Calculated properties

| Formula | Symmetry | Functional | G-modulus [GPa] | E [GPa] | Poisson's ratio | ρ [g/cm3] | B [GPa] | Universal anisotropy index A^U |
|---|---|---|---|---|---|---|---|---|
| La2Co4GeSi3 | P4mm | r2SCAN | 72.3 | 178 | 0.23 | 6.75 | 107 | 0.75 |
| SrCo3O(PO4)3 | P21/m | r²SCAN+U | 41.8 | 109 | 0.31 | 3.96 | 88.0 | 0.69 |